Computed values

Calculations on ordered Sc0.5In0.5N (space group P4/mmm) (-0.5% uniaxial strain along [001]) with DFT-LDA yield an average Poisson strain of 0.138 %.

Calculations on a sheet of La2O2Sb2Se3S with HSE06 hybrid DFT (remark: doubtful) yield an IP of 4.78 eV.

Calculations on ordered SnS1.75Se0.25 (space group Cm) (-2% uniaxial strain along [001]) with PBE+D3(BJ) (remark: doubtful) yield a directionally averaged hole effective mass (harmonic mean) of 0.554 m0.

Calculations on HfNbAlC (space group P-3m1) (P-3m1 order with 17% unlike pairs) with PET-MAD-S 1.6 (machine-learned potential) yield a second-order elastic constant C44 of 129.3 GPa, a maximum phonon frequency at Γ (simulation cell) of 631.6 cm⁻¹ and a relative energy taking the P-3m1 atomic ordering with 0% unlike-species pairs as zero of -9.880 meV atom⁻¹.

Calculations on NaAuTe (space group P4/nmm) with DFT (PBEsol) yield a calculated bandgap of 0.00 eV.

Calculations on VZrS2Se2 (space group P-3m1) (+3% biaxial strain in the (0001) plane) with LAK yield a calculated bandgap of 0.00 eV.

With DFT (PBE), we obtain for MnCo2NiC2 (space group C222) a cell volume per atom of 9.4 Å3/atom.

With DFT (PBE), we obtain for V4InC3 (space group P63/mmc) (+1.5% biaxial strain in the (0001) plane) an a-axis lattice constant of 3.005 Å, a unit-cell parameter c of 23.21 Å, a volumetric mass density of 6.487 g cm⁻³, a mean NN distance of 2.165 Å, a min. V–1NN distance of 2.010 Å and a first-shell V bond distance (max.) of 2.118 Å.

With HSE06@PBE, we obtain for SbInSe2Te (space group R3m) (remark: doubtful: the step to a band edge, which was taken from another method's bands, may not hold here) a calculated bandgap of 0.23 eV.

Calculations on In7P6As (space group Cm) with r2SCAN+D3(BJ)-ATM yield a directionally averaged hole effective mass (harmonic mean) of 0.154 m0.

Calculations on a sheet of Zr4Se7S with DFT (PBEsol) yield an IP of 6.40 eV.

Calculations on AlCu (space group R-3m) (+2.4% uniaxial strain along [0001]) with PW91 (remark: without LO-TO splitting) yield a highest-frequency Γ mode without LO–TO splitting of 284 cm⁻¹.

Calculations on NaTaN2 (space group R-3m) (+3% biaxial strain in the (0001) plane) with DFT (PBEsol) yield a lattice strain Δd/d0 of the (0001) planes of -1.161 %.

Calculations on Ga2Al3BN6 (space group P3m1) with DFT (PBE) yield an a-axis lattice constant of 3.076 Å, a unit-cell parameter c of 15.02 Å, a volumetric mass density of 4.252 g cm⁻³ and a mean NN distance of 1.829 Å.

With PBE0@PBE, we obtain for HfNBr (space group Pmmn) (at 8 GPa) a calculated bandgap of 3.94 eV.

Calculations on TaNbAsP (space group Imm2) (-2.4% biaxial strain in the (100) plane) with PW91 yield a calculated bandgap of 0.00 eV.

Calculations on NaLaZr2O6 (space group Fm-3m) with r2SCAN meta-GGA (remark: doubtful: it includes the strain energy of another functional's geometry) yield an energy relative to the Cm phase of 99.00 meV atom⁻¹.

Calculations on zinc-blende ZnS (+2.4% biaxial strain in the (001) plane, other dimensions held) with GW (G₀W₀@PBE) yield a calculated direct band gap of 3.058 eV. Experimentally, unstrained ZnS (zinc blende, F-43m) has a band gap of 3.68 eV (direct, bulk).

Calculations on ordered Mg0.5Zn0.5O (space group R3m) (+2.4% biaxial strain in the (0001) plane) with r2SCAN meta-GGA yield a lattice strain Δd/d0 of the (0001) planes of -1.698 %.

With DFT (PBEsol), we obtain for Sc5GaN6 (space group P-3m1) a GH of 138.3 GPa, a Hill-averaged Young's modulus of 341.7 GPa, a second-order elastic constant C11 of 425.8 GPa, a second-order elastic constant C12 of 122.2 GPa and a second-order elastic constant C13 of 100.5 GPa.

Calculations on Cd4Te3Se (space group P-43m) (+3% biaxial strain in the (111) plane) with r2SCAN meta-GGA (remark: without LO-TO splitting) yield a highest-frequency Γ mode without LO–TO splitting of 156 cm⁻¹.

With DFT (PBE), we obtain for SrCu2O2 (space group I41/amd) (+1% biaxial strain in the (001) plane) a cell volume per atom of 15.4 Å3/atom.

With DFT (PBEsol), we obtain for TaNbCN (space group P3m1) a formation energy from the elements of -0.43 eV atom⁻¹.

With DFT (PBEsol), we obtain for Bi3Sb5 (space group R3m) (+0.75% biaxial strain in the (0001) plane) an a-axis lattice constant of 8.883 Å, a unit-cell parameter c of 11.25 Å, a volumetric mass density of 8.006 g cm⁻³, a mean NN distance of 2.969 Å, a min. Sb–1NN distance of 2.934 Å and a first-shell Sb bond distance (max.) of 3.440 Å.

Calculations on MnFe2Ge (space group R-3m) (+1.5% biaxial strain in the (0001) plane) with DFT (PBE) (remark: doubtful) yield a cell volume per atom of 11.8 Å3/atom.

With GFN1-xTB (tight binding), we obtain for ordered Si0.5Ge0.5 (space group P63/mmc) a density of states N(E) averaged over approximately EF ± 0.2 eV of 0.493 states/eV per atom, a mean magnitude of the group velocity on the Fermi surface of 6.287 10⁵ m/s, a GH of 34.34 GPa, a Hill-averaged Young's modulus of 92.83 GPa and an energy relative to the Imm2 phase of 376.9 meV atom⁻¹.

Calculations on Zr3Ta2 (space group P3m1) with PET-OMAD-S (machine-learned potential) yield a lowest ω_opt(Γ) (< 0 if imaginary) of -36.09 cm⁻¹.

Calculations on MgNiFe4O8 (space group R3m) (at 6 GPa) with DFT (PBE) yield an a-axis lattice constant of 5.903 Å, a unit-cell parameter c of 14.37 Å, a volumetric mass density of 4.988 g cm⁻³, a mean NN distance of 1.930 Å, a min. Ni–1NN distance of 2.020 Å and a first-shell Ni bond distance (max.) of 2.065 Å.

Calculations on indium(III) oxide (space group P3121) (+0.5% biaxial strain in the (11-20) plane) with RPBE (remark: doubtful) yield a directionally averaged hole effective mass (harmonic mean) of 2.027 m0.

With DFT (PBE), we obtain for ordered Ge0.5Si0.5O2 (space group R-3m) an a-axis lattice constant of 5.438 Å, a unit-cell parameter c of 26.97 Å, a volumetric mass density of 2.376 g cm⁻³ and a mean NN distance of 1.660 Å.

With DFT (PBEsol), we obtain for Zr3CN2 (space group P-3m1) a cell volume per atom of 12.1 Å3/atom.

With rSCAN, we obtain for ReO3-type tungsten(VI) oxide a calculated direct band gap of 1.640 eV. As measured, WO3 (P21/c) has a smallest direct gap of 3.5 eV (direct optical gap, photoelectrochemical).